Relaxed structures from a DFT study of the fcc Rh(111) / 7 atomic planes of N-terminated rock-salt TaN(111) / fcc Rh(111) junction

They can include metastable forms and reference structures, such as a clean host or a free molecule. Learned potentials proposed many of the starting structures, and made any amorphous part.

The stack (N12Rh40Ta9), relaxed in r2SCAN under constraints:
61
Lattice="5.3783 0 0 -2.6892 4.6578 0 0 0 45" pbc="T T F"
Rh 0 1.553 6.5
Rh 2.689 1.553 6.5
Rh -1.345 3.881 6.5
Rh 1.345 3.881 6.5
Rh 1.345 0.776 8.694
Rh 4.034 0.776 8.694
Rh 0 3.105 8.694
Rh 2.689 3.105 8.694
Rh 0.002 0.001 10.88
Rh 2.693 0.004 10.881
Rh 1.353 2.332 10.869
Rh 4.032 2.331 10.854
Rh -0.001 1.571 13.029
Rh 2.699 1.558 13.081
Rh -1.34 3.875 13.058
Rh 1.345 3.888 13.075
Rh 1.321 0.762 15.241
Rh -0.007 3.096 15.217
Rh 4.042 0.773 15.32
Rh 2.687 3.112 15.253
Ta 2.41 0.889 17.471
N 4.276 0.871 18.258
N 1.542 2.466 18.273
N -1.127 3.961 18.306
Ta 2.449 3.995 19.238
Ta -0.248 2.428 19.28
N 0.563 0.865 20.624
N 3.374 2.458 20.565
N 0.722 3.878 20.63
Ta 4.054 0.857 21.835
Ta 1.669 2.239 21.829
Ta -1.094 4.032 21.868
N -0.181 2.367 22.985
N 2.394 3.98 22.994
N 2.492 0.946 23.256
Ta 0.594 3.962 24.319
Ta 0.677 0.802 24.355
N -1.161 3.914 25.317
N 4.328 0.678 25.481
N 1.338 2.393 25.529
Ta 3.284 2.298 25.918
Rh 0.946 2.662 27.792
Rh 4.907 0.375 27.906
Rh 2.24 0.351 28.062
Rh 3.64 2.739 28.202
Rh 0.93 4.229 30.141
Rh -0.385 1.904 30.207
Rh 2.265 1.906 30.233
Rh -1.779 4.286 30.258
Rh 3.623 1.142 32.409
Rh 0.934 1.151 32.435
Rh -0.409 3.473 32.392
Rh 2.271 3.476 32.394
Rh 2.277 0.371 34.582
Rh 4.966 0.371 34.582
Rh 0.933 2.7 34.582
Rh 3.621 2.7 34.582
Rh -0.412 1.924 36.775
Rh 2.277 1.924 36.775
Rh -1.757 4.252 36.775
Rh 0.933 4.252 36.775

The stack (N12Rh40Ta9), relaxed in r2SCAN under constraints:
61
Lattice="5.3783 0 0 -2.6892 4.6578 0 0 0 45" pbc="T T F"
Rh 1.075 0.155 6.439
Rh 3.765 0.155 6.439
Rh -0.269 2.485 6.439
Rh 2.42 2.485 6.439
Rh 1.076 1.708 8.633
Rh 3.765 1.708 8.633
Rh -0.269 4.037 8.633
Rh 2.42 4.037 8.633
Rh -0.269 0.933 10.82
Rh 2.423 0.936 10.82
Rh -1.617 3.262 10.79
Rh 1.082 3.264 10.813
Rh 1.083 0.145 12.989
Rh 3.766 0.166 13.019
Rh -0.273 2.5 12.972
Rh 2.432 2.491 13.018
Rh 1.053 1.692 15.153
Rh -0.273 4.029 15.156
Rh 2.423 4.044 15.184
Rh 3.773 1.708 15.278
Ta 1.975 1.867 17.431
N 3.847 1.834 18.146
N 1.12 0.283 18.236
N 1.084 3.44 18.175
Ta 4.675 0.307 19.104
Ta -0.709 3.43 19.297
N 2.893 3.387 20.442
N 2.979 0.2 20.558
N 0.146 1.83 20.554
Ta 3.656 1.82 21.748
Ta 1.281 3.223 21.746
Ta 1.131 0.281 21.765
N 4.638 0.278 22.932
N -0.607 3.313 22.913
N 1.98 1.853 23.118
Ta 2.815 0.278 24.185
Ta 0.188 1.84 24.397
N 1.074 0.256 25.264
N 3.798 1.753 25.303
N 0.972 3.365 25.433
Ta 2.875 3.335 26.009
Rh 0.876 3.467 28.102
Rh -0.454 1.144 28.265
Rh 2.225 1.132 28.253
Rh -1.777 3.481 28.308
Rh 3.579 0.347 30.397
Rh 0.883 0.375 30.447
Rh -0.439 2.676 30.445
Rh 2.225 2.681 30.415
Rh 0.898 1.913 32.64
Rh 3.58 1.91 32.613
Rh -0.45 4.24 32.605
Rh 2.235 4.239 32.606
Rh -0.452 1.137 34.794
Rh 2.237 1.137 34.794
Rh -1.797 3.466 34.794
Rh 0.893 3.466 34.794
Rh 0.892 0.361 36.987
Rh 3.582 0.361 36.987
Rh -0.452 2.69 36.987
Rh 2.237 2.69 36.987

The stack (N12Rh40Ta9), relaxed in r2SCAN under constraints:
61
Lattice="5.3783 0 0 -2.6892 4.6578 0 0 0 45" pbc="T T F"
Rh -0.224 0.853 6.445
Rh 2.465 0.853 6.445
Rh -1.569 3.183 6.445
Rh 1.12 3.183 6.445
Rh 1.12 0.077 8.639
Rh 3.81 0.077 8.639
Rh -0.224 2.406 8.639
Rh 2.465 2.406 8.639
Rh 1.121 1.631 10.8
Rh 3.812 1.631 10.8
Rh -0.222 3.96 10.802
Rh 2.467 3.959 10.83
Rh -0.222 0.865 13.005
Rh 2.467 0.859 12.987
Rh -1.56 3.183 13.007
Rh 1.114 3.183 13.006
Rh -0.224 2.411 15.152
Rh 1.107 0.085 15.269
Rh 3.812 0.069 15.275
Rh 2.474 2.418 15.269
Ta 2.47 0.855 17.44
Ta 2.456 3.967 17.47
N 4.262 0.876 18.337
N 1.532 2.402 18.31
N -1.109 3.933 18.31
Ta -0.207 2.446 19.255
N 0.564 3.779 20.725
N 0.6 0.931 20.853
N 3.46 2.386 20.853
Ta 4.117 0.617 21.57
Ta 1.52 2.224 22.075
Ta -1.26 3.83 22.077
N 2.558 0.754 22.987
N 2.327 3.992 22.987
N -0.109 2.613 23.132
Ta 0.75 4.098 24.576
N 4.324 0.968 25.496
N 1.633 2.572 25.524
N -1.013 4.105 25.524
Ta 0.746 0.995 26.392
Ta 3.443 2.543 26.362
Rh -0.598 1.784 28.557
Rh 2.107 1.769 28.565
Rh -1.95 4.094 28.564
Rh 0.748 4.101 28.681
Rh 0.746 0.995 30.845
Rh 3.435 0.989 30.827
Rh -0.59 3.329 30.827
Rh 2.084 3.329 30.825
Rh 2.093 0.224 33.032
Rh 4.781 0.224 33.031
Rh 0.747 2.553 33.03
Rh 3.436 2.553 33.002
Rh -0.596 1.777 35.193
Rh 2.093 1.777 35.193
Rh -1.941 4.106 35.193
Rh 0.749 4.106 35.193
Rh 0.748 1.001 37.386
Rh 3.438 1.001 37.386
Rh -0.596 3.33 37.386
Rh 2.093 3.33 37.386

The stack (N12Rh40Ta9), relaxed in r2SCAN under constraints:
61
Lattice="5.3783 0 0 -2.6892 4.6578 0 0 0 45" pbc="T T F"
Rh 0.225 0.077 6.118
Rh 2.913 0.077 6.118
Rh -1.121 2.407 6.118
Rh 1.569 2.407 6.118
Rh 0.224 1.63 8.312
Rh 2.914 1.63 8.312
Rh -1.121 3.959 8.312
Rh 1.569 3.959 8.312
Rh 1.563 0.854 10.473
Rh 4.258 0.854 10.474
Rh 0.229 3.189 10.473
Rh 2.917 3.177 10.474
Rh 0.212 0.054 12.667
Rh 2.899 0.108 12.666
Rh -1.087 2.412 12.666
Rh 1.57 2.411 12.677
Rh 0.265 1.578 14.92
Rh 2.943 1.698 14.917
Rh 1.5 3.959 14.919
Rh -1.118 3.964 14.959
Ta 2.458 0.845 17.178
Ta -0.234 2.436 17.176
Ta 2.49 3.971 17.177
N 4.261 0.864 17.982
N 1.571 2.418 17.984
N -1.117 3.971 18.059
N 3.363 2.359 20.919
N 0.653 0.798 21.027
N 0.7 3.927 21.026
Ta 1.626 2.323 21.816
Ta -1.113 3.845 21.803
Ta 4.316 0.713 22.059
N 2.513 3.848 23.14
N 2.535 1.017 23.184
N -0.424 2.413 23.179
Ta 3.344 2.417 24.411
N 4.205 0.921 25.67
N 1.557 2.456 25.665
N -1.174 3.98 25.665
Ta 0.64 0.9 26.414
Ta 0.63 3.999 26.426
Rh 1.972 0.148 28.714
Rh 4.673 0.128 28.719
Rh 0.613 2.458 28.716
Rh 3.315 2.463 28.786
Rh -0.727 1.691 30.941
Rh 1.975 1.688 30.942
Rh -2.068 4.009 30.942
Rh 0.623 4.014 30.961
Rh 0.623 0.912 33.124
Rh 3.314 0.913 33.145
Rh -0.724 3.243 33.145
Rh 1.968 3.239 33.145
Rh 1.968 0.137 35.312
Rh 4.657 0.137 35.312
Rh 0.624 2.466 35.312
Rh 3.312 2.466 35.312
Rh -0.721 1.69 37.505
Rh 1.968 1.69 37.505
Rh -2.066 4.018 37.505
Rh 0.624 4.018 37.505

The stack (N12Rh40Ta9), relaxed in r2SCAN under constraints:
61
Lattice="5.3783 0 0 -2.6892 4.6578 0 0 0 45" pbc="T T F"
Rh 0 1.553 6.437
Rh 2.689 1.553 6.437
Rh -1.345 3.881 6.437
Rh 1.345 3.881 6.437
Rh 1.345 0.776 8.631
Rh 4.034 0.776 8.631
Rh 0 3.105 8.631
Rh 2.689 3.105 8.631
Rh 0.001 0.001 10.819
Rh 2.689 0 10.797
Rh -1.342 2.329 10.796
Rh 1.345 2.332 10.796
Rh 0.004 1.563 13
Rh 2.69 1.557 12.981
Rh -1.337 3.88 13
Rh 1.339 3.885 13
Rh 1.33 0.784 15.233
Rh 4.032 0.768 15.238
Rh 0 3.109 15.153
Rh 2.702 3.115 15.23
Ta 2.656 1.563 17.497
Ta 2.655 4.654 17.511
N -0.909 1.574 18.289
N 1.707 3.107 18.258
N -0.906 4.645 18.287
Ta -0.09 3.108 19.478
N -1.781 3.11 20.659
N 0.764 1.661 20.789
N 0.762 4.556 20.792
Ta 1.547 0.114 21.791
Ta 4.238 1.45 21.792
Ta 1.911 3.11 21.892
N 5.226 0.054 23.143
N 2.537 1.504 23.143
N 0.018 3.105 23.101
Ta 0.723 1.568 24.441
Ta 0.724 4.635 24.442
N 1.65 0.019 25.424
N 4.345 1.524 25.434
N 1.563 3.108 25.525
Ta 3.449 3.101 26.183
Rh 1.542 3.202 28.316
Rh 2.889 0.866 28.433
Rh 0.211 0.878 28.455
Rh -1.114 3.211 28.472
Rh 1.546 0.105 30.627
Rh 4.241 0.083 30.588
Rh 0.218 2.409 30.637
Rh 2.887 2.415 30.598
Rh 1.558 1.645 32.826
Rh 4.239 1.643 32.8
Rh 0.211 3.973 32.793
Rh 2.896 3.972 32.793
Rh 0.21 0.87 34.981
Rh 2.899 0.87 34.981
Rh -1.135 3.199 34.981
Rh 1.555 3.199 34.981
Rh 1.554 0.093 37.174
Rh 4.244 0.093 37.174
Rh 0.21 2.423 37.174
Rh 2.899 2.423 37.174

The stack (N12Rh40Ta9), relaxed in r2SCAN under constraints:
61
Lattice="5.3783 0 0 -2.6892 4.6578 0 0 0 45" pbc="T T F"
Rh 0 1.553 6.5
Rh 2.689 1.553 6.5
Rh -1.345 3.881 6.5
Rh 1.345 3.881 6.5
Rh 1.345 0.776 8.694
Rh 4.034 0.776 8.694
Rh 0 3.105 8.694
Rh 2.689 3.105 8.694
Rh -2.686 4.655 10.849
Rh 2.687 0.003 10.883
Rh -1.347 2.332 10.876
Rh 1.347 2.33 10.88
Rh -0.001 1.543 13.037
Rh 1.355 3.898 13.048
Rh 2.684 1.556 13.089
Rh -1.352 3.894 13.079
Rh 4.041 0.783 15.218
Rh 0.019 3.097 15.207
Rh 2.678 3.117 15.242
Rh 1.341 0.793 15.358
Ta -0.468 3.772 17.495
N 1.284 0.748 18.16
N 3.992 2.21 18.248
N 1.341 3.79 18.254
Ta 4.911 0.707 19.239
Ta 2.19 2.243 19.239
N 3.155 0.711 20.538
N 3.067 3.765 20.537
N 0.506 2.092 20.579
Ta 1.452 0.449 21.787
Ta 3.867 2.264 21.889
Ta 1.364 3.923 21.888
N -0.374 0.721 22.888
N 2.132 2.167 22.889
N -0.394 3.648 23.022
Ta 0.452 2.184 24.202
N 1.349 0.626 25.423
N 4.092 2.126 25.392
N 1.375 3.657 25.391
Ta 3.164 0.579 26.169
Ta 3.175 3.692 26.184
Rh 3.173 2.107 28.443
Rh 1.837 4.453 28.443
Rh 0.495 2.111 28.527
Rh -0.836 4.432 28.451
Rh 1.833 1.34 30.677
Rh 4.534 1.337 30.679
Rh 0.49 3.657 30.681
Rh 3.18 3.665 30.698
Rh 0.494 0.564 32.882
Rh 3.182 0.562 32.861
Rh -0.852 2.89 32.883
Rh 1.836 2.892 32.883
Rh 0.494 2.116 35.049
Rh 3.182 2.116 35.049
Rh -0.851 4.445 35.049
Rh 1.838 4.445 35.049
Rh 1.838 1.34 37.242
Rh 4.528 1.34 37.242
Rh 0.494 3.668 37.242
Rh 3.183 3.668 37.242

The stack (N12Rh40Ta9), relaxed in r2SCAN under constraints:
61
Lattice="5.3783 0 0 -2.6892 4.6578 0 0 0 45" pbc="T T F"
Rh -0.897 1.553 6.5
Rh 1.793 1.553 6.5
Rh -2.241 3.881 6.5
Rh 0.448 3.881 6.5
Rh 0.448 0.776 8.694
Rh 3.138 0.776 8.694
Rh -0.897 3.105 8.694
Rh 1.793 3.105 8.694
Rh 0.449 2.329 10.842
Rh 4.487 0.001 10.866
Rh 3.135 2.333 10.869
Rh -0.897 4.655 10.871
Rh -0.859 1.552 13.043
Rh 1.773 1.589 13.046
Rh 0.428 3.849 13.044
Rh 3.135 3.884 13.123
Rh 3.136 0.777 15.044
Rh 0.517 0.777 15.386
Rh -0.923 3.048 15.355
Rh 1.757 3.162 15.38
Ta 3.152 0.803 17.38
N -1.21 2.565 17.385
N 1.14 0.746 17.462
N 1.425 3.697 17.463
Ta 0.437 2.293 18.655
Ta 3.114 3.847 18.671
N 4.013 2.277 19.916
N 1.215 0.698 20.1
N 1.347 3.728 20.104
Ta 2.334 2.156 21.239
Ta -0.498 3.787 21.239
Ta 4.744 0.775 21.252
N 0.481 2.225 22.39
N 3.039 3.853 22.385
N 3.056 0.637 22.562
Ta 1.258 0.63 23.833
Ta 1.274 3.734 23.817
N 0.56 2.177 25.028
N 2.961 3.885 25.026
N 2.908 0.361 25.098
Ta 3.926 2.122 25.109
Rh 1.182 2.149 27.103
Rh 2.631 4.422 27.109
Rh -0.067 4.536 27.132
Rh 3.942 2.15 27.445
Rh -0.073 1.338 29.442
Rh 2.559 1.374 29.446
Rh -1.418 3.735 29.445
Rh 1.253 3.7 29.365
Rh 1.251 0.597 31.646
Rh 3.943 0.594 31.619
Rh -0.093 2.93 31.618
Rh 2.592 2.926 31.622
Rh 1.251 2.151 33.795
Rh 3.941 2.151 33.795
Rh -0.093 4.479 33.795
Rh 2.596 4.479 33.795
Rh -0.093 1.375 35.988
Rh 2.596 1.375 35.988
Rh -1.437 3.703 35.988
Rh 1.251 3.703 35.988

The stack (N12Rh40Ta9), relaxed in r2SCAN under constraints:
61
Lattice="5.3783 0 0 -2.6892 4.6578 0 0 0 45" pbc="T T F"
Rh -0.224 0.853 6.445
Rh 2.465 0.853 6.445
Rh -1.569 3.183 6.445
Rh 1.12 3.183 6.445
Rh 1.12 0.077 8.639
Rh 3.81 0.077 8.639
Rh -0.224 2.406 8.639
Rh 2.465 2.406 8.639
Rh 1.115 1.631 10.801
Rh 3.81 1.63 10.801
Rh -0.219 3.965 10.8
Rh 2.469 3.953 10.801
Rh -0.237 0.83 12.994
Rh 2.45 0.884 12.993
Rh -1.536 3.188 12.993
Rh 1.122 3.187 13.005
Rh 3.74 0.077 15.249
Rh -0.184 2.354 15.248
Rh 2.495 2.474 15.244
Rh 1.122 0.083 15.284
Ta 4.732 0.088 17.505
Ta 2.013 1.618 17.504
Ta -0.677 3.211 17.505
N 3.816 1.641 18.315
N 1.128 3.189 18.313
N 1.125 0.086 18.381
N 2.891 0.086 21.262
N 0.202 1.612 21.369
N 2.892 3.216 21.369
Ta 3.727 1.608 22.154
Ta 1.038 3.221 22.154
Ta 0.988 0.086 22.4
N 4.604 0.086 23.483
N 2.14 1.483 23.523
N -0.548 3.348 23.524
Ta 2.948 0.086 24.754
N 1.222 0.089 26.011
N 3.873 1.614 26.007
N 1.182 3.217 26.008
Ta 0.295 1.645 26.769
Ta 2.986 3.188 26.757
Rh 0.295 0.083 29.06
Rh 2.995 0.089 29.129
Rh -1.038 2.432 29.058
Rh 1.664 2.41 29.06
Rh 0.302 1.641 31.304
Rh 2.99 1.635 31.285
Rh -1.034 3.973 31.285
Rh 1.643 3.975 31.283
Rh 1.648 0.867 33.488
Rh 4.335 0.87 33.488
Rh 0.305 3.198 33.487
Rh 2.993 3.197 33.467
Rh 0.304 0.094 35.654
Rh 2.994 0.094 35.654
Rh -1.041 2.423 35.654
Rh 1.648 2.423 35.654
Rh 0.303 1.647 37.847
Rh 2.993 1.647 37.847
Rh -1.041 3.976 37.847
Rh 1.648 3.976 37.847

The stack (N12Rh40Ta9), relaxed in r2SCAN under constraints:
61
Lattice="5.3783 0 0 -2.6892 4.6578 0 0 0 45" pbc="T T F"
Rh -0.224 0.853 6.445
Rh 2.465 0.853 6.445
Rh -1.569 3.183 6.445
Rh 1.12 3.183 6.445
Rh 1.12 0.077 8.639
Rh 3.81 0.077 8.639
Rh -0.224 2.406 8.639
Rh 2.465 2.406 8.639
Rh 1.121 1.633 10.806
Rh 3.812 1.63 10.805
Rh -0.225 3.959 10.806
Rh 2.466 3.96 10.827
Rh -0.221 0.865 13.008
Rh 2.466 0.859 12.99
Rh -1.562 3.182 13.01
Rh 1.115 3.186 13.009
Rh 1.105 0.089 15.232
Rh 3.808 0.069 15.234
Rh -0.226 2.411 15.165
Rh 2.476 2.416 15.235
Ta 2.45 0.853 17.525
Ta 2.458 3.952 17.536
N 4.26 0.876 18.282
N 1.531 2.405 18.287
N -1.114 3.936 18.285
Ta -0.255 2.37 19.539
N 0.548 0.973 20.772
N 3.509 2.371 20.766
N 0.57 3.806 20.811
Ta 4.136 0.676 21.891
Ta 1.444 2.287 22.146
Ta -1.193 3.811 22.136
N 2.422 0.758 22.924
N 2.378 3.892 22.924
N -0.293 2.325 23.032
N 1.542 2.355 25.896
N 4.229 0.8 25.972
N -1.152 3.91 25.97
Ta 0.653 0.825 26.779
Ta 3.312 2.353 26.778
Ta 0.654 3.888 26.777
Rh 2.854 0.088 29.036
Rh -1.071 2.365 29.033
Rh 1.548 2.36 28.997
Rh -2.514 4.626 29.04
Rh 0.219 1.559 31.29
Rh 2.906 1.613 31.288
Rh -1.141 3.913 31.279
Rh 1.516 3.912 31.289
Rh 1.555 0.812 33.481
Rh 4.238 0.813 33.481
Rh 0.199 3.136 33.482
Rh 2.89 3.148 33.481
Rh 0.204 0.037 35.643
Rh 2.894 0.037 35.643
Rh -1.14 2.366 35.643
Rh 1.549 2.366 35.643
Rh 0.204 1.59 37.836
Rh 2.894 1.59 37.836
Rh -1.14 3.919 37.836
Rh 1.549 3.919 37.836

The stack (N12Rh40Ta9), relaxed in r2SCAN under constraints:
61
Lattice="5.3783 0 0 -2.6892 4.6578 0 0 0 45" pbc="T T F"
Rh -0.224 0.853 6.445
Rh 2.465 0.853 6.445
Rh -1.569 3.183 6.445
Rh 1.12 3.183 6.445
Rh 1.12 0.077 8.639
Rh 3.81 0.077 8.639
Rh -0.224 2.406 8.639
Rh 2.465 2.406 8.639
Rh 1.125 1.629 10.828
Rh 3.811 1.623 10.816
Rh -0.219 3.963 10.799
Rh 2.467 3.961 10.824
Rh 2.465 0.845 13.027
Rh -0.218 0.854 13.025
Rh -1.552 3.181 12.972
Rh 1.112 3.189 13.002
Rh 3.809 0.074 15.201
Rh -0.233 2.417 15.164
Rh 2.46 2.427 15.167
Rh 1.102 0.064 15.267
Ta 1.97 1.485 17.43
N 3.767 1.419 18.212
N 1.013 3.022 18.195
N -1.651 4.526 18.175
Ta -0.749 3.037 19.18
Ta 1.938 4.555 19.221
N 0.091 1.406 20.514
N 2.886 3.017 20.505
N 0.221 4.388 20.548
Ta 1.172 2.753 21.754
Ta 3.77 1.57 21.86
Ta -1.786 4.559 21.866
N -0.65 3.018 22.862
N 1.851 4.47 22.855
N 2.02 1.288 22.99
Ta 0.175 4.479 24.175
N 3.788 1.298 25.362
N 1.073 2.924 25.392
N -1.564 4.424 25.36
Ta 2.887 2.877 26.14
Ta 0.209 1.331 26.154
Rh -1.13 2.094 28.413
Rh 1.575 2.072 28.421
Rh -2.483 4.405 28.412
Rh 0.217 4.408 28.497
Rh -1.123 3.635 30.649
Rh 1.555 3.638 30.647
Rh 0.213 1.304 30.668
Rh 2.902 1.296 30.651
Rh 2.904 2.859 32.83
Rh 1.559 0.529 32.853
Rh 4.247 0.531 32.852
Rh 0.216 2.861 32.852
Rh -1.129 2.084 35.018
Rh 1.56 2.084 35.018
Rh -2.474 4.413 35.018
Rh 0.216 4.413 35.018
Rh 0.215 1.308 37.211
Rh 2.905 1.308 37.211
Rh -1.129 3.637 37.211
Rh 1.56 3.637 37.211

The stack (N12Rh40Ta9), relaxed in r2SCAN under constraints:
61
Lattice="5.3783 0 0 -2.6892 4.6578 0 0 0 45" pbc="T T F"
Rh -0.224 0.853 6.445
Rh 2.465 0.853 6.445
Rh -1.569 3.183 6.445
Rh 1.12 3.183 6.445
Rh 1.12 0.077 8.639
Rh 3.81 0.077 8.639
Rh -0.224 2.406 8.639
Rh 2.465 2.406 8.639
Rh 1.123 1.629 10.809
Rh 3.807 1.635 10.807
Rh -0.221 3.963 10.805
Rh 2.466 3.963 10.822
Rh -0.192 0.856 13.003
Rh 2.467 0.861 13.016
Rh -1.585 3.166 13.001
Rh 1.11 3.217 13.008
Rh -0.224 2.405 15.099
Rh 1.159 0.002 15.247
Rh 3.854 0.146 15.242
Rh 2.376 2.417 15.257
N 4.388 0.868 17.141
N 1.576 2.546 17.175
N -1.154 3.894 17.166
Ta 2.487 0.873 17.697
Ta -0.164 2.428 18.226
Ta 2.493 4.056 18.372
N 0.918 0.916 19.388
N 0.593 4.042 19.431
N 3.333 2.38 19.46
Ta 4.376 0.918 20.661
Ta -1.294 4.028 20.795
Ta 1.602 2.196 20.859
N -0.157 2.541 21.816
N 2.526 0.782 21.911
N 2.364 3.922 21.866
Ta 0.681 4.015 23.19
N 4.264 0.838 24.305
N 1.552 2.46 24.344
N -1.066 3.972 24.327
Ta 0.689 0.87 25.13
Ta 3.372 2.421 25.105
Rh -0.66 1.643 27.357
Rh 2.047 1.623 27.368
Rh -2.014 3.953 27.362
Rh 0.687 3.958 27.457
Rh 3.373 0.847 29.607
Rh 0.684 0.854 29.623
Rh -0.653 3.185 29.606
Rh 2.024 3.187 29.605
Rh 2.03 0.081 31.81
Rh 4.718 0.083 31.809
Rh 0.686 2.412 31.809
Rh 3.375 2.411 31.785
Rh -0.658 1.636 33.974
Rh 2.031 1.636 33.974
Rh -2.003 3.965 33.974
Rh 0.687 3.965 33.974
Rh 0.686 0.86 36.167
Rh 3.376 0.86 36.167
Rh -0.658 3.189 36.167
Rh 2.031 3.189 36.167

The stack (N12Rh40Ta9), relaxed in r2SCAN under constraints:
61
Lattice="5.3783 0 0 -2.6892 4.6578 0 0 0 45" pbc="T T F"
Rh -0.224 0.853 6.445
Rh 2.465 0.853 6.445
Rh -1.569 3.183 6.445
Rh 1.12 3.183 6.445
Rh 1.12 0.077 8.639
Rh 3.81 0.077 8.639
Rh -0.224 2.406 8.639
Rh 2.465 2.406 8.639
Rh 1.121 1.632 10.804
Rh 3.812 1.63 10.804
Rh -0.224 3.958 10.805
Rh 2.466 3.96 10.827
Rh -0.221 0.865 13.006
Rh 2.467 0.858 12.989
Rh -1.564 3.182 13.01
Rh 1.114 3.185 13.008
Rh 1.105 0.09 15.236
Rh 3.81 0.068 15.245
Rh -0.226 2.411 15.161
Rh 2.474 2.415 15.245
Ta 2.472 0.83 17.503
Ta 2.483 3.943 17.518
N 4.272 0.864 18.296
N 1.557 2.395 18.298
N -1.081 3.895 18.266
Ta -0.183 2.34 19.483
N 0.662 0.874 20.669
N 3.52 2.349 20.804
N 0.643 3.801 20.796
Ta 4.29 0.592 21.799
Ta 1.779 2.261 21.793
Ta -1.18 4.068 21.904
N 2.59 0.757 23.145
N -0.229 2.434 23.112
N 2.485 3.803 23.152
Ta 3.434 2.266 24.438
Ta 0.743 3.783 24.479
N 4.296 0.744 25.444
N 1.645 2.295 25.486
N -1.019 3.796 25.465
Ta 0.715 0.677 26.227
Rh 1.594 2.102 28.391
Rh -1.113 2.094 28.46
Rh -2.454 4.399 28.492
Rh 0.24 4.408 28.495
Rh 0.231 1.323 30.632
Rh 2.915 1.314 30.634
Rh -1.104 3.638 30.658
Rh 1.56 3.644 30.686
Rh 1.572 0.54 32.832
Rh 4.263 0.546 32.842
Rh 2.918 2.866 32.835
Rh 0.226 2.864 32.859
Rh -1.114 2.093 35.02
Rh 1.575 2.093 35.02
Rh -2.459 4.422 35.02
Rh 0.231 4.422 35.02
Rh 0.23 1.317 37.213
Rh 2.92 1.317 37.213
Rh -1.114 3.646 37.213
Rh 1.575 3.646 37.213

The stack (N12Rh40Ta9), relaxed in r2SCAN under constraints:
61
Lattice="5.3783 0 0 -2.6892 4.6578 0 0 0 45" pbc="T T F"
Rh -0.224 0.853 6.445
Rh 2.465 0.853 6.445
Rh -1.569 3.183 6.445
Rh 1.12 3.183 6.445
Rh 1.12 0.077 8.639
Rh 3.81 0.077 8.639
Rh -0.224 2.406 8.639
Rh 2.465 2.406 8.639
Rh 1.121 1.633 10.804
Rh 3.813 1.63 10.804
Rh -0.224 3.959 10.805
Rh 2.466 3.96 10.826
Rh -0.22 0.864 13.006
Rh 2.467 0.859 12.988
Rh -1.562 3.182 13.009
Rh 1.114 3.185 13.006
Rh 1.107 0.089 15.237
Rh 3.808 0.068 15.237
Rh -0.225 2.411 15.161
Rh 2.476 2.417 15.239
Ta 2.47 0.867 17.508
Ta 2.464 3.974 17.522
N 4.28 0.908 18.273
N 1.534 2.414 18.282
N -1.103 3.941 18.28
Ta -0.212 2.437 19.504
N 0.644 3.919 20.679
N 0.638 0.97 20.757
N 3.471 2.446 20.761
Ta 4.163 0.72 21.847
Ta 1.744 2.484 21.847
Ta -1.147 4.167 21.837
N -0.23 2.41 23.09
N 2.526 0.857 23.171
N 2.446 4.019 23.158
Ta 0.716 0.922 24.334
Ta 3.391 2.473 24.353
N 4.387 1.083 25.534
N 1.676 2.323 25.512
N -1.266 4.015 25.518
Ta 0.704 4.033 25.756
Rh -0.674 1.624 27.697
Rh 2.021 1.736 27.734
Rh -1.917 4.01 27.729
Rh 0.706 4.002 28.065
Rh 0.702 0.904 29.953
Rh 3.374 0.938 30.045
Rh -0.667 3.196 30.047
Rh 2.089 3.228 30.055
Rh 2.045 0.133 32.219
Rh 4.743 0.131 32.213
Rh 0.703 2.456 32.215
Rh 3.394 2.457 32.252
Rh -0.64 1.684 34.396
Rh 2.049 1.684 34.396
Rh -1.985 4.013 34.396
Rh 0.705 4.013 34.396
Rh 0.704 0.908 36.589
Rh 3.394 0.908 36.589
Rh -0.64 3.237 36.589
Rh 2.049 3.237 36.589

One of the parted halves (N12Rh20Ta9), relaxed in r2SCAN with the first 8 atoms held:
41
Lattice="5.3783 0 0 -2.6892 4.6578 0 0 0 45" pbc="T T F"
Rh -0.596 1.777 35.193
Rh 2.093 1.777 35.193
Rh -1.941 4.106 35.193
Rh 0.749 4.106 35.193
Rh 0.748 1.001 37.386
Rh 3.438 1.001 37.386
Rh -0.596 3.33 37.386
Rh 2.093 3.33 37.386
Ta 2.501 1.048 17.745
N 4.297 1.04 18.363
N 1.604 2.605 18.361
N -1.077 4.145 18.362
Ta -0.187 2.596 19.473
Ta 2.507 4.155 19.477
N 0.703 1.045 20.675
N 3.405 2.61 20.678
N 0.757 4.068 20.747
Ta 1.708 2.417 21.941
Ta 4.322 1.195 21.989
Ta -1.227 4.205 21.993
N -0.128 2.665 23.054
N 2.418 4.133 23.055
N 2.555 0.958 23.171
Ta 0.721 4.136 24.331
N 4.316 0.964 25.545
N -1.019 4.1 25.546
N 1.61 2.595 25.564
Ta 0.743 1.002 26.322
Ta 3.426 2.55 26.308
Rh -0.595 1.783 28.589
Rh 2.108 1.762 28.597
Rh -1.951 4.093 28.59
Rh 0.75 4.098 28.67
Rh 0.746 0.994 30.842
Rh 3.434 0.988 30.825
Rh -0.59 3.325 30.824
Rh 2.087 3.328 30.822
Rh 2.092 0.221 33.027
Rh 4.78 0.224 33.027
Rh 0.749 2.553 33.026
Rh 3.437 2.551 33.005

One of the parted halves (N12Rh20Ta9), relaxed in r2SCAN with the first 8 atoms held:
41
Lattice="5.3783 0 0 -2.6892 4.6578 0 0 0 45" pbc="T T F"
Rh -0.596 1.777 35.193
Rh 2.093 1.777 35.193
Rh -1.941 4.106 35.193
Rh 0.749 4.106 35.193
Rh 0.748 1.001 37.386
Rh 3.438 1.001 37.386
Rh -0.596 3.33 37.386
Rh 2.093 3.33 37.386
N 4.378 0.919 18.375
N 1.666 2.501 18.412
N -1.006 4.016 18.374
Ta 2.592 0.893 19.127
Ta 2.598 4.012 19.339
Ta -0.108 2.447 19.367
N 0.817 0.935 20.598
N 3.439 2.463 20.602
N 0.742 4.109 20.608
Ta 4.457 1.171 21.992
Ta 1.751 2.347 22.011
Ta -1.26 4.087 21.997
N 2.602 0.89 23.087
N -0.111 2.615 23.1
N 2.46 4.097 23.098
Ta 0.763 4.069 24.283
N 1.635 2.562 25.538
N 4.322 0.95 25.552
N -1 4.093 25.553
Ta 0.753 0.983 26.313
Ta 3.447 2.536 26.3
Rh -0.592 1.788 28.595
Rh 2.108 1.768 28.596
Rh -1.951 4.097 28.597
Rh 0.75 4.104 28.666
Rh 0.747 0.997 30.842
Rh 3.434 0.992 30.823
Rh -0.589 3.328 30.823
Rh 2.087 3.332 30.821
Rh 2.093 0.222 33.027
Rh 4.78 0.225 33.026
Rh 0.75 2.554 33.026
Rh 3.437 2.553 33.005
